Computed values

Task: estimate the HSE06 on r2SCAN geometries result for an O atom (bonded to 2 In, 1 Ga and 1 Zn; 3.14 Å from the defect) at an O vacancy holding one H (charge +1; as H on metal; the missing O was bonded to 3 In; nearest metals In at 1.9 Å, In at 2.2 Å, In at 2.3 Å, Ga at 2.9 Å and Ga at 3.5 Å) in a-InGaZnO$_4$ (cooling rate 3 K/ps) (remark: such values missed their lab check; a learned potential made the glass).
Answer: quadrupole coupling C_Q of ¹⁷O 1.74 MHz

Task: estimate the transition-state theory on r2SCAN+rVV10 result for (tert-butyl)phosphine adsorbed on a-SiO$_2$ (4.1 OH/nm²) (supercell area 1.45 nm², p$_{gas}$ = 10 Pa) (remark: not checked against measurements; one patch of a glass that a learned potential made; the slab has a lower form).
Answer: log10 of the equilibrium fractional coverage by the intact molecule, ignoring reactions (250 °C) -5.3

Q: What does r2SCAN+rVV10 give for monoclinic (P21/c) Hf0.5Zr0.5O2 with Mg on 3.12% of the cation sites, compensating vacancies on 1.56% of the O sites and uncompensated vacancies on 3.12% of the O sites (stress-free, one quasi-random Zr16Hf15MgO61 cell)?
A: The mean Born effective charge of Mg is 2.36 e, the mean Born effective charge of Hf is 5.14 e, the mean Born effective charge of Zr is 5.03 e and the mean Born effective charge of O is -2.62 e.

Task: estimate the RPBE//r2SCAN+rVV10 result for the reaction N-SiH2I* + NH2 → N-SiH2(NH2)* + I (ligand's substitution by a radical; following N-H* + SiH2I2 → N-SiH2I* + HI; the grafted Si is bonded to one NH of the surface) on β-Si3N4(0001) with 6.0 NH2 and 6.0 NH per nm² (1.50 nm² cell) (remark: not checked against measurements).
Answer: adsorption energy before reaction (negative if bound) 0.00 eV, reaction energy (from the separated reactants to the separated products) -0.94 eV, reaction energy (from the separated reactants to the adsorbed products, before desorption) -1.11 eV and desorption energy of the gaseous product 0.17 eV